zinc-blende BAs, Co incorporated on the B sublattice (Co_B); DD-RSH-CAM; nearest-neighbour distance dNN of Co (neighbour: As), charge 0 2.26 Å; off-center distance of the Co dopant, charge state 0 0.00 Å; nearest-neighbour distance dNN of Co (neighbour: As), charge -1 2.25 Å; off-center distance of the Co dopant, charge state -1 0.01 Å
single Co atom on freestanding 1H-MoSe2 monolayer with two adjacent Se column vacancies (four Se atoms missing), at the site where it adsorbs; r²SCAN+rVV10 (remark: this method missed its lab check); distance of the atom from the monolayer mid-plane 1.28 Å
InGaZnO4 [P2/m, No. 10], Mn incorporated on the Ga sublattice (Mn_Ga), Ga and Zn ordered in rows, charge 0, spin 2, about Cs symmetry, nucleus: Mn with 5 O at 1.90 to 1.97 Å, part of the defect and with the most spin; r²SCAN on HSE06 geometries (remark: not checked against measurements); ⁵⁵Mn quadrupole coupling constant CQ 52.0 MHz
m-ZrO2 (011) slab in vacuum (P21/c, 8 cation layers), double-sided H2O adsorption, 2 per side per 38 Å² cell; PBEsol on r²SCAN+rVV10 geometries (remark: not checked against measurements); total energy referenced to the bulk monoclinic (P21/c) crystal and isolated H2O molecules at T = 0 K 45.9 meV per cation
Lu-doped wurtzite Al0.83Sc0.17N with Lu on 8.33% of cation sites, σ = 0, monodomain, single SQS configuration, Al36Sc8Lu4N48; r²SCAN+rVV10 (remark: not checked against measurements); piezoelectric coefficient e33 2.17 C/m²; piezoelectric coefficient e31 -0.72 C/m²; piezoelectric coefficient e15 -0.28 C/m²; piezoelectric modulus e31,f of a laterally clamped film -1.84 C/m²
3C-SiC, O incorporated on the C sublattice (O_C), 3C polytype, charge +1, spin 1/2, about Td symmetry, nucleus: C with 4 Si at 1.88 to 1.89 Å, 4.66 Å from the atom with the most spin, mean of 12 alike; r²SCAN on HSE06 geometries (remark: the cell is far too small for this state); Voronoi atomic spin population ρ 0.004 electrons
(101) surface of α-cristobalite SiO2 with 4.9 Q³ silanols/nm², band of the O-H stretch of OH bonded to Si (3 modes per cell) at the reacting site before the step O-H* + MoOCl4 → O-MoOCl3* + HCl, A_cell = 1.6 nm²; rev-vdW-DF2 (remark: such values missed their lab check in r2SCAN+rVV10); intensity-weighted centroid of the harmonic frequencies 3621 cm⁻¹
monoclinic P21/c HfO2 with 6.25% cation-site Ba doping and 3.12% of O sites vacant for charge compensation, in-plane lattice fixed to the polar phase's (001) plane at 0% biaxial strain, most stable orientation of this phase, one Hf30Ba2O62 special quasirandom structure; DFT (LDA) (remark: not checked against measurements); mean static relative permittivity at constant strain 18.5; static relative permittivity perpendicular to the film plane, strain held fixed, long axis along the normal and twofold axis lying in the plane 15.6; ε∞ (mean) 4.95; lowest principal low-frequency permittivity at constant strain, electronic plus ionic 15.4; intermediate principal static dielectric constant (strain-clamped) 19.5; ε_max^S (static, largest principal value) 20.4
interstitial O in amorphous In-Ga-Zn oxide (In:Ga:Zn = 3:1:1), at a site where it rests at charge 0 as a peroxide ion, with O bonded to In at 2.23 Å, In at 2.26 Å, and O bonded to In at 2.08 Å, Ga at 2.14 Å; DFT (r2SCAN) (remark: a learned potential made the glass; not checked against measurements, and a related check on crystals missed; one site in one model); (-2/0) thermodynamic transition level above the valence band edge 1.23 eV
5-layer stack of WS2 in AbA CaC BcB CbC BcB stacking, bottom-up stacking notation, uppercase anions; optB86b-vdW (remark: not checked against measurements); perpendicular separation of neighbouring atomic planes across the gap between layers 1 and 2 from the bottom 3.067 Å; perpendicular separation of neighbouring atomic planes across the gap between layers 2 and 3 from the bottom 3.066 Å; perpendicular separation of neighbouring atomic planes across the gap between layers 3 and 4 from the bottom 3.075 Å; perpendicular separation of neighbouring atomic planes across the gap between layers 4 and 5 from the bottom 3.075 Å
a free-standing (-201) film of 4 cation layers cut from β (C2/m) Ga2O3, indexed on a 12.2 × 3.0 × 5.8 Å cell, bare; HSE06 on r²SCAN+rVV10 geometries (remark: not checked against measurements; the film left that phase as it relaxed, and what it became depends on the search; the k-mesh can miss a band edge); VBM depth below the mean vacuum level of the two faces 8.82 eV; χ (mean of both faces) 4.45 eV; theoretical bandgap energy (counting any surface states) 4.36 eV
amorphous Ga-Zn oxide (Ga:Zn = 2:1), O atom (bonded to 2 Ga and 1 Zn; 3.78 Å from the defect) at an O vacancy holding one H (charge -1; as H on metal; the missing O was bonded to 3 Ga; nearest metals Ga at 1.4 Å, Ga at 1.6 Å, Ga at 2.2 Å, Ga at 3.4 Å and Zn at 3.4 Å); LAK on r²SCAN geometries (remark: such values missed their lab check; a learned potential made the glass; metals trap two of the electrons, and in HSE06 such forms are almost never as stable as charge +1); ¹⁷O quadrupolar coupling constant C_Q 4.76 MHz
reaction CH2CHC* → CHCHC* + H* on Si-terminated ZrSi2(021) (axes c < a < b); rev-vdW-DF2; C–H distance in the transition state, breaking bond 1.58 Å; imaginary frequency of the transition state (magnitude, rigid slab) 1091 cm⁻¹; total net Bader charge of the adsorbed species in the TS geometry -2.15 e; ZPE difference between transition state and initial state -0.16 eV
bare Cu(111), surface Cu atom (bonded to 9 Cu, and to Br of the adsorbate; level with the adsorbate-free surface's top heavy atom; one of 6 alike) beside reacted Br2 (split into 2 × Br (on Cu)), coverage 1.14 per nm²; PBEsol ΔSCF on r²SCAN+rVV10 geometries (remark: other products may be lower); Cu 2p3/2 BE (vs. EF, one-point calibration to experiment) 932.62 eV; Cu 2p3/2 core-level shift with respect to the substrate line -0.19 eV
anatase TiO2 [I41/amd, No. 141], H incorporated on the O sublattice (H_O); r²SCAN with HSE06 band edges (remark: a further charge may be stable; this method missed its lab check); most positive stable charge state 1 e; lowest stable defect charge state 0.00 e
CoSi2 [Fm-3m, No. 225], substitutional O (O_Co) in the off-centre configuration; DFT (r2SCAN) (remark: not checked against measurements); relative formation energy of O (most stable site = 0) under extreme Co-rich conditions, at which a native defect forms at no energy cost 0.21 eV; relative formation energy of O (most stable site = 0) under extreme Si-rich conditions, at which a native defect forms at no energy cost 0.00 eV; ΔEf relative to the most stable O site (midpoint chemical potentials) 0.00 eV
Si-I, Sb–vacancy defect pair (Sb_Si–V_Si), charge 0, spin 1/2, about Cs symmetry, nucleus: Si with 4 Si at 2.35 to 2.36 Å, 3.83 Å from the atom with the most spin, mean of 2 alike; hybrid DFT (HSE06) (remark: the ground state is unsure; the isotropic part lacks core polarization); ²⁹Si isotropic hf coupling (Axx + Ayy + Azz)/3 -26.1 MHz; axial spin-dipolar term b of the ²⁹Si A-tensor (A∥ = a_iso + 2b) -4.61 MHz
the gas-phase protolysis SnCl4 + N2H4 → Sn(NH2NH)Cl3 + HCl; ωB97X-D3(BJ); reacting Sn-Cl bond length in reactant 1 2.28 Å; first-reactant Mayer bond order for the Sn–Cl bond that undergoes reaction 1.04; Hirshfeld partial charge on the Sn atom of the first reactant 0.56 e; length of the reacting H–N bond in the second reactant 1.02 Å; Mayer bond order of the reacting H-N bond in the second reactant 0.99
the transition state of the gas-phase reaction Hf(CH3O)3Cp + cyclo[OSiH2OSiH2] → Hf(OSiH2OSiH2OCH3)(CH3O)2Cp, singlet path, step 2 of 2; second reactant: a molecular model of a siloxane ring of two Si; surface modeled: silica; ωB97X-D3(BJ); Hf-O bond length (bond that breaks during the reaction) 2.19 Å; Mayer bond order of the Hf–O bond broken in the reaction 0.41; Si-O bond length (bond that breaks during the reaction) 1.83 Å; Mayer bond order of the Si–O bond broken in the reaction 0.70; Hf-O bond distance (bond that forms during the reaction) 2.17 Å; Hf-O Mayer bond order (bond formed by the reaction) 0.44
SiGe:Ga (F-43m, N_Ga = 8.7×10²⁰ cm⁻³, 3.7% of Si sites), ordered alloy, neutral dopants in a periodic supercell, undoped r2SCAN lattice parameters, without SOC; TASK on r²SCAN geometries (remark: not checked against measurements); EV − EF 0.361 eV; CBM position above EF 1.381 eV
amorphous In-Ga-Zn-O (In:Ga:Zn = 2:1:2), In atom (neighbours O at 2.03, 2.05, 2.12, 2.23 and 2.43 Å; nearest metal Zn at 3.15 Å; 2.76 Å from the defect) at interstitial H (charge +1; as a hydroxyl; nearest metals Zn at 2.4 Å, Zn at 2.5 Å, In at 2.8 Å, Ga at 3.0 Å and In at 3.1 Å); HSE06 on r²SCAN geometries (remark: such values missed their lab check, which had only other elements; a learned potential made the glass); ¹¹⁵In NQCC (C_Q) -317 MHz; quadrupolar asymmetry parameter ηQ 0.78
the reaction Si(CH3)2* → SiCH3* + CH3* on Al-terminated θ-CuAl2(001); optB88-vdW//rev-vdW-DF2 (remark: not checked against measurements); energy of reaction with all species adsorbed separately 0.01 eV
rutile polymorph of TiO2, (110) film clamped to the lattice of MoO2, space group Imma, the ideal rutile cell's axes a ≤ b, single domain at 0 K and fixed strain; DFT (LDA) (remark: the same calculation in r2SCAN+rVV10 missed its lab check; undoped rutile TiO2 comes out much too soft); average static dielectric constant 65.0; static relative permittivity along the film normal 62.9; static dielectric constant along a 49.9; static dielectric tensor component εbb 49.9; c-axis static dielectric constant 95.3
clean bixbyite In2O3(111) surface, etch step CF4(g) → CF3 (on 1 O) + F (on 2 In) (CF4 breaking its C-F bond), 1.78 nm² slab model; r²SCAN+rVV10; scissile F–C bond length in the transition structure 1.92 Å; lower-bound value of the transition structure's imaginary frequency 348 cm⁻¹
nitrided SiO2 on Si(001), Si dangling bond (backed by three Si, a model of the Pb1 centre) near the interface, 0.6 Å into the Si from interface 2; DFT (r2SCAN) (remark: one site in one model; the same calculation in HSE06 failed its lab check); U_eff (q = 0) 0.99 eV
m-Hf0.5Zr0.5O2 (011) slab in vacuum (P21/c, 8 cation layers), interleaved Hf and Zr planes, both faces modified with 3 NH-for-O replacement(s) each per 38 Å² cell; r²SCAN on r²SCAN+rVV10 geometries (remark: not checked against measurements); surface formation energy (mean of both faces, relative to the crystal and free NH3 and H2O at 0 K) 2.93 J/m^2; energy with respect to the bulk monoclinic (P21/c) phase and isolated NH3 and H2O molecules at 0 K 859.5 meV per cation; energy of reaction of the bare film with NH3 to release H2O, per O replaced by NH (exothermic if negative) 0.989 eV
monolayer MoS2, with one top S in 16 missing, etch step SOCl2(g) → Cl (on 3 Mo) + SOCl (near the surface, with no covalent bond to it) (SOCl2 breaking its S-Cl bond), 1.40 nm² slab model; rev-vdW-DF2//r²SCAN+rVV10 (remark: not checked against measurements; the path was followed in a higher electronic state); E_act (adsorbed reactants → TS) 0.12 eV; barrier height relative to the separated reactants -0.28 eV; reverse barrier height 0.80 eV; overall activation barrier ΔE‡ (largest uphill difference between any state and a subsequent one) 0.12 eV
B4 ZnO, Al incorporated on the Zn sublattice (Al_Zn), direction-averaged, q = +1, n_def = 1e20 cm⁻³, carrier-phonon scattering not included; PBEsol (partly with r²SCAN force constants) + T-matrix and Boltzmann transport (remark: the same calculation in r2SCAN missed its lab check on dopants that give free carriers); lattice thermal conductivity at room temperature with defect scattering from the mass difference only 42.9 W m⁻¹ K⁻¹
β-Si3N4, P incorporated on the N sublattice (P_N), charge 0, C1 but nearly Cs symmetry, atom: the defect's P, with 3 Si as neighbours; DFT (r2SCAN); Einstein wavenumber ν̃_E in the stiffest direction with the remaining atoms held fixed 572 cm⁻¹; second-highest vibrational wavenumber from the single-atom partial Hessian (all other atoms frozen) 481 cm⁻¹; Einstein-oscillator wavenumber ν̃_E for one atom vibrating along its axis of smallest force constant in an otherwise rigid lattice 277 cm⁻¹
Zn vacancy near the interface of amorphous Al2O3 on amorphous InGaZn4O7, d_int = 2.4 Å (in a-InGaZn4O7, from interface #1); hybrid DFT (HSE06) (remark: one site in one model; the glass itself may hold the carrier; includes a wider rearrangement of the stack; this method missed its lab check); defect level (0/-2) above EV of a-InGaZn4O7 0.65 eV
vacuum-separated HfO2 (001) slab containing 6 cation planes and constructed from the tetragonal structure (space group P42/nmc), (a, b, c) = (3.6, 3.6, 5.2) Å for indexing, bare slab in a (2 × 1) simulation cell; LDA on r²SCAN+rVV10 geometries (remark: not checked against measurements); parent-crystal ΔE vs. bulk monoclinic (P21/c) 114.6 meV per cation
TiN (100), bare, inhibitor layer of methanethiol (bound by MeSH → CH3S* + ½ H2), slab cell with a surface area of 1.78 nm²; rev-vdW-DF2//r²SCAN+rVV10 (remark: r2SCAN+rVV10 missed its lab check on layers' densities and losses; its electronic state is in doubt); saturation packing density, limited by available sites or by a loss of over 0.9 eV in energy gain relative to the first molecule 6.2 molecules per nm²